First-principles data

rev-vdW-DF2 run on Al(CH3CH(CH2)CH3)Br2 adsorbed on Al-terminated D023-ZrAl3(110) finished: closest Al(ads)–Zr(surf) contact = 2.92 Å, shortest Al-Al bond length at the adsorbate/surface interface = 2.95 Å, closest Br(ads)–Al(surf) contact = 2.47 Å, r_max(Al–Br), adsorbate-internal bonds = 2.69 Å, d(Al–C) in the adsorbate = 1.99 Å, length of the C–C bond in the adsorbed state = 1.53 Å